formula; system; functional; remark; change in the cell's dipole moment on adsorption (positive if its positive end points outward) [e Å]; zero-point correction to the adsorption energy [eV]; harmonic entropy of adsorption (250 °C, 1 bar) [J/(mol K)]
Si(100)-(2×1), with one H on each dimer atom; BCl3 adsorbed, 1.18 nm² cell; r2SCAN+rVV10; -; -0.01; 0.01; -138
amorphous SiO2 with 4.1 F per nm²; tricarbonyl(trimethylenemethane)ruthenium adsorbed, 1.45 nm² cell; r2SCAN+rVV10; "one patch of a glass that a learned potential made; the slab has a lower form"; 0.10; 0.03; -178